[PET-OMat-S (machine-learned potential)] BiRuO3 [R3c] (remark: without LO-TO splitting): highest Γ-point phonon frequency = 527 cm⁻¹
[DFT (PBEsol)] AgSbOTe [P3m1], lattice fixed to that of AgSbOSe: density of states within about 0.4 eV of the Fermi energy = 0.380 states/eV per atom
[DFT (PBEsol)] RbSrBi [Imm2]: density = 5.002 g/cc, mean NN distance = 3.478 Å, lattice parameter a = 4.770 Å, b-axis length = 5.651 Å, c lattice constant = 18.82 Å, average distance from the Rb site to the atoms in its nearest-neighbour shell = 3.736 Å
[DFT (r2SCAN)] In3FeO6 [Pc]: magnetization M = 0.0 μB per atom